We ran HSE06 (VASP) on an oxygen adlayer on Sc(0001) and found that its adsorption energy of atomic oxygen at 1/4 monolayer coverage is -6.74 eV, its differential O adsorption energy from 1/4 to 1/2 ML is -6.68 eV, its differential E_ad of O (θ from 1/2 to 1 ML) is -6.60 eV and its work function shift at 1/4 ML coverage is -0.26 eV.
When a Σ13(320) grain boundary in Cu with S in hole 1 and S for its tight atom, in a 2-fold cell is calculated with r2SCAN (our DFT code, on a learned potential's structure), the resistance-area product is 0.7703 fΩ m².
When a Σ5(210) boundary in Ir with S segregated interstitially at both position 1 and position 2 is calculated with PET-MAD (a learned potential), the segregation energy normalised per defect is -1.66 eV and the volume expansion per unit boundary area is 2.27 Å.
We ran DFT-HSE06 on S hopping along O-Si⁴⁺-CH2(for O) in amorphous SiO2 with an oxygen vacancy (around 128: Si-O-Si 166° and 131°) and found that its energy after the jump minus energy before is -1.97 eV and its migration barrier height ΔE_m is 1.96 eV.
When a Σ7 twist (111) grain boundary in Cu with its tight atom taken out, in a 2-fold cell is calculated with PET-MAD (a learned potential), the segregation energy normalised per defect is 0.0521 eV, the GB energy is 0.613 J m-2 and the volume expansion per unit boundary area is 0.228 Å.
We ran OrbMol (a learned potential, on PBE0 structures) on the formation of H3Si–SiHF–OH from SiHF and H3Si–OH by insertion and found that its entrance-channel well depth is 54.75 kJ/mol, its insertion barrier ΔE‡ is -11.05 kJ/mol and its ΔE_rxn is -197.70 kJ/mol.
When the silicon migration pathway O–Si(IV)–O at the interface between (111) silicon and SiO2 (model A, around site 19, 140° and 130° Si–O–Si angles) is calculated with PET-MAD (a learned potential), the E_form vs. the atom in crystalline Si is 4.20 eV and the energy after the jump minus energy before is 0.0747 eV.
When a Σ27(115) rhodium grain boundary with boron occupying interstice 1 is calculated with r2SCAN (our DFT code, on a learned potential's structure, mesh ang: 36), the segregation energy normalised per defect is -1.11 eV and the GB energy is 0.486 J m-2.
When the In-on-Si defect in atomic layer 2 (site 1, next to 4 Si atoms) of the Si/amorphous Ti0.33Si0.67 junction, sample 2 is calculated with r2SCAN (VASP, relaxed, force limit: 0.01, spin orbit: False), the energy change on segregation from the bulk is -0.516 eV, the ΔSBH for electrons is 0.0919 eV and the volume increase due to the dopant is 8.90 Å3.
When an O adlayer on a monolayer Os film on the Ir(111) substrate is calculated with the mean of r2SCAN and BEEF-vdW, the adsorption energy of atomic oxygen at 1/4 monolayer coverage is -2.52 eV, the work function shift at 1/4 ML coverage is -0.01 eV and the energy to exchange the top two layers with adsorbed oxygen is 0.047 eV atom⁻¹.
We ran PET-MAD (a learned potential) on oxygen chemisorbed on a one-atom-thick aluminum overlayer on the (0001) face of ruthenium at +10 percent strain and found that its adsorption energy of atomic oxygen at 1/4 monolayer coverage is -5.18 eV, its differential O adsorption energy from 1/4 to 1/2 ML is -5.49 eV, its differential E_ad of O (θ from 1/2 to 1 ML) is -6.00 eV and its O–surface stretching frequency at 1/4 ML is 300 cm^-1.
We ran PET-MAD (a learned potential) on a Ru (20-21) grain boundary with C at interstitial site 2 and substitutional S at the tight site and found that its segregation energy normalised per defect is -0.669 eV and its volume expansion per unit boundary area is 0.844 Å.
We ran LDA (Quantum ESPRESSO, on a learned potential's structure) on a Σ13(320) GB in iridium with a substitutional chlorine solute at the expanded site and found that its segregation energy normalised per defect is -2.87 eV.
When the formation of H3Si–SiH(NH2)–SH from SiH(NH2) and H3Si–SH by insertion is calculated with MP2 (Psi4), the entrance-channel well depth is 16.36 kJ/mol, the insertion barrier ΔE‡ is 23.43 kJ/mol and the ΔE_rxn is -167.28 kJ/mol.
We ran r2SCAN (VASP, relaxed) on B_Ge on the film side of the a-Ti0.33(Si,Ge)0.67/Si0.5Ge0.5 interface (site 9, coordinated by 7 Ti and 1 Si, sample 2) and found that its energy change on segregation from the bulk is 0.183 eV, its ΔSBH for electrons is -0.00256 eV and its volume increase due to the dopant is -6.42 Å3.
When a (10-14) grain boundary in Ru, second form, with O in hole 2 and C in hole 3 and C for its tight atom is calculated with r2SCAN (our DFT code, on a learned potential's structure, mesh ang: 32), the segregation energy normalised per defect is -1.24 eV and the GB energy is -0.199 J m-2.
When Si migration along the O–Sn–O path (Sn substituting for Si⁴⁺) at the Si(001)/SiO2 interface under +5.0% strain (model A, around site 1, Si–O–Si angles of 118° and 132°) is calculated with PET-MAD (a learned potential), the E_form vs. the atom in crystalline Si is -1.35 eV and the energy after the jump minus energy before is 2.87 eV.
We ran BEEF-vdW (VASP, free layers: 2, k points: 12, layers: 4) on oxygen on Co(0001) at +2% strain and found that its adsorption energy of atomic oxygen at 1/4 monolayer coverage is -2.53 eV, its differential O adsorption energy from 1/4 to 1/2 ML is -1.71 eV, its differential E_ad of O (θ from 1/2 to 1 ML) is -0.896 eV and its O–surface stretching frequency at 1/4 ML is 461 cm^-1.
When P_Ge on the film side of the a-Ti0.50(Si,Ge)0.50/Si0.5Ge0.5 interface (site 2, coordinated by 3 Ti and 3 Si, sample 17) is calculated with HSE06 with spin–orbit coupling, the energy change on segregation from the bulk is -1.39 eV and the ΔSBH for electrons is 0.0795 eV.
When the Sn-doped a-Ti0.50(Si,Ge)0.50/Si0.5Ge0.5 contact (wide-cell sample 3, dopant on Ge site 5 in plane 4, with 1 Ge and 3 Si neighbors) is calculated with DFT-r2SCAN, the volume increase due to the dopant is 5.32 Å3, the residual energy following removal of the dopant impurity is -0.00055 eV and the residual volume change after dopant removal (absolute value) is 0.097 Å3.
When a Σ11(113) grain boundary in Co with H in hole 1 is calculated with PET-OMATPES (a learned potential), the segregation energy normalised per defect is -0.144 eV, the GB energy is 0.356 J m-2 and the volume expansion per unit boundary area is 0.176 Å.
We ran a tunnelling model on HSE06 with spin–orbit coupling on an amorphous Ti0.62(Si,Ge)0.38 contact on Si0.5Ge0.5 (sample 4) with As in place of the plane-2 Si atom at site 3 (adjacent to 2 Ti, 1 Ge and 3 Si) and found that its base-10 logarithm of the contact resistivity in Ω·cm² is -8.92.
We ran r2SCAN (VASP) on O/Pt(111) at -2% strain and found that its adsorption energy of atomic oxygen at 1/4 monolayer coverage is -1.11 eV, its differential O adsorption energy from 1/4 to 1/2 ML is -0.33 eV, its differential E_ad of O (θ from 1/2 to 1 ML) is 0.863 eV and its O–surface stretching frequency at 1/4 ML is 501 cm^-1.
We ran PET-MAD (a learned potential) on the O-doped Cu Σ9(114) grain boundary (interstitial site 1 + open substitutional site) and found that its segregation energy normalised per defect is -0.5 eV, its GB energy is 0.0938 J m-2 and its volume expansion per unit boundary area is 0.788 Å.
We ran r2SCAN (VASP) on an O adlayer on a monolayer Zn film on the Ru(0001) substrate and found that its adsorption energy of atomic oxygen at 1/4 monolayer coverage is -2.03 eV, its differential O adsorption energy from 1/4 to 1/2 ML is -1.56 eV, its differential E_ad of O (θ from 1/2 to 1 ML) is 0.445 eV, its work function shift at 1/4 ML coverage is 0.72 eV and its O–surface stretching frequency at 1/4 ML is 417 cm^-1.
We ran PET-MAD (a learned potential) on O2 on O-precovered 1 ML Au/Nb(110) (1/2 ML O, +8% strain) and found that its O2 dissociation activation energy E_a is 0.70 eV and its adsorption energy of dissociatively adsorbed O2 is 0.698 eV.
When a (20-23) grain boundary in Ru with O in hole 1 and S for its roomy atom and its tight atom taken out is calculated with LDA (Quantum ESPRESSO, on a learned potential's structure), the segregation energy normalised per defect is -2.31 eV and the GB energy is -0.0278 J m-2.
When O/W(110) at +1% strain is calculated with r2SCAN (our DFT code, free layers: 2, layers: 4), the adsorption energy of atomic oxygen at 1/4 monolayer coverage is -4.39 eV and the work function shift at 1/4 ML coverage is -0.24 eV.
When the insertion reaction Sn(CH3)2 + H3Sn–Cl → H3Sn–Sn(CH3)2–Cl is calculated with ωB97M-V (Psi4), the entrance-channel well depth is 31.40 kJ/mol, the insertion barrier ΔE‡ is -16.25 kJ/mol and the ΔE_rxn is -144.80 kJ/mol.
We ran PET-MAD (a learned potential) on an O adlayer on a monolayer Zn film on the Pt(111) substrate and found that its adsorption energy of atomic oxygen at 1/4 monolayer coverage is -3.48 eV, its differential O adsorption energy from 1/4 to 1/2 ML is -3.04 eV, its differential E_ad of O (θ from 1/2 to 1 ML) is -0.742 eV and its O–surface stretching frequency at 1/4 ML is 402 cm^-1.
We ran PET-MAD (a learned potential) on a (10-13) grain boundary in Ru with a vacancy at the expanded site and found that its segregation energy normalised per defect is 0.342 eV and its volume expansion per unit boundary area is 0.670 Å.
We ran r2SCAN (VASP, relaxed) on Se for Si in the film (site 11, with 7 Ti and 2 Si as neighbours) at a contact of amorphous Ti0.50Si0.50 on Si, sample 28 and found that its energy change on segregation from the bulk is -0.97 eV, its ΔSBH for electrons is 0.00298 eV and its volume increase due to the dopant is 2.60 Å3.